{"compound": "SiSn", "space_group": "Cm", "system": "+2% biaxial strain in the (001) plane", "method": "GGA-PBE", "energy difference ΔE with respect to the unstrained lattice [meV/atom]": 7.235, "average in-plane normal stress (+ tensile, − compressive) [GPa]": 1.981}
{"compound": "tetragonal TlAlF4", "space_group": "I4/mcm, No. 140", "system": "biaxially strained by +1.5% in the (110) plane, cell otherwise fixed", "method": "PET-OMat-S (machine-learned potential)", "energy difference ΔE with respect to the unstrained lattice [meV/atom]": 2.334, "average in-plane normal stress (+ tensile, − compressive) [GPa]": 1.451}
{"compound": "monoclinic BaSrTi2O6", "space_group": "Cm, No. 8", "system": "+1.6% (010) biaxial strain", "method": "GGA-PBEsol", "energy difference ΔE with respect to the unstrained lattice [meV/atom]": 5.200, "average in-plane normal stress (+ tensile, − compressive) [GPa]": 4.223}
{"compound": "B20 CoSi", "space_group": "P213, No. 198", "system": "[110] axis strained uniaxially by -3%", "method": "PET-MAD-S 1.6 (machine-learned potential)", "energy difference ΔE with respect to the unstrained lattice [meV/atom]": 9.682, "uniaxial tensile stress (negative in compression) [GPa]": -10.02}
{"compound": "Na2Bi2S3Se", "space_group": "Imm2", "system": "-3.6% uniaxial strain along [010]", "method": "GGA-PBE", "energy difference ΔE with respect to the unstrained lattice [meV/atom]": 13.58, "uniaxial tensile stress (negative in compression) [GPa]": -5.036}
{"compound": "HgZn5Te6", "space_group": "Cm", "system": "-3% biaxial strain in the (100) plane", "method": "Stillinger-Weber (force field)", "energy difference ΔE with respect to the unstrained lattice [meV/atom]": 14.91, "average in-plane normal stress (+ tensile, − compressive) [GPa]": -2.928}
{"compound": "HfZrGe2O8", "space_group": "I-4", "system": "-1.5% biaxial strain in the (001) plane", "method": "GGA-PBE", "energy difference ΔE with respect to the unstrained lattice [meV/atom]": 7.186, "average in-plane normal stress (+ tensile, − compressive) [GPa]": -7.082}
{"compound": "Sr2AsH", "space_group": "P4/mmm", "system": "-3% biaxial strain in the (001) plane, other dimensions held", "method": "LDA", "energy difference ΔE with respect to the unstrained lattice [meV/atom]": 17.78, "average in-plane normal stress (+ tensile, − compressive) [GPa]": -4.059}
{"compound": "tetragonal Ba2ZrTiO6", "space_group": "P4/mmm, No. 123", "system": "[110] axis strained uniaxially by -1.6%", "method": "rigid-ion Morse (force field)", "energy difference ΔE with respect to the unstrained lattice [meV/atom]": 2.803, "uniaxial tensile stress (negative in compression) [GPa]": -4.074}
{"compound": "4H-SiC", "space_group": "P63mc, No. 186", "system": "-1.5% (0001) biaxial strain", "method": "GGA-PBE", "energy difference ΔE with respect to the unstrained lattice [meV/atom]": 8.899, "average in-plane normal stress (+ tensile, − compressive) [GPa]": -9.262}
{"compound": "rocksalt ZnO", "space_group": "Fm-3m, No. 225", "system": "biaxially strained by +1% in the (001) plane, cell otherwise fixed", "method": "LDA", "energy difference ΔE with respect to the unstrained lattice [meV/atom]": 2.514, "average in-plane normal stress (+ tensile, − compressive) [GPa]": 4.228}
{"compound": "tetragonal KNaH2", "space_group": "P4/mmm, No. 123", "system": "+4.5% shear, axes [110] and [001]", "method": "PET-OMat-S (machine-learned potential)", "energy difference ΔE with respect to the unstrained lattice [meV/atom]": 1.662, "shearing stress [GPa]": 0.623}
{"compound": "monoclinic Ti4GeSi7", "space_group": "C2, No. 5", "system": "[001] axis strained uniaxially by +3%", "method": "PET-OMat-S (machine-learned potential)", "energy difference ΔE with respect to the unstrained lattice [meV/atom]": 10.09, "uniaxial tensile stress (negative in compression) [GPa]": 7.233}
{"compound": "AlTaSe2Te2", "system": "2D sheet, -1.5% uniaxial strain along the shortest lattice vector", "method": "GGA-PBEsol", "remark": "doubtful", "energy difference ΔE with respect to the unstrained lattice [meV/atom]": 1.602}
{"compound": "rhombohedral GaBP2", "space_group": "R3m, No. 160", "system": "-1.6% (0001) biaxial strain", "method": "PET-OMat-S (machine-learned potential)", "energy difference ΔE with respect to the unstrained lattice [meV/atom]": 5.692, "average in-plane normal stress (+ tensile, − compressive) [GPa]": -3.591}
{"compound": "tetragonal MgZnO2", "space_group": "I-42d, No. 122", "system": "-1% (100) biaxial strain", "method": "rigid-ion Morse (force field)", "energy difference ΔE with respect to the unstrained lattice [meV/atom]": 0.549, "average in-plane normal stress (+ tensile, − compressive) [GPa]": -0.763}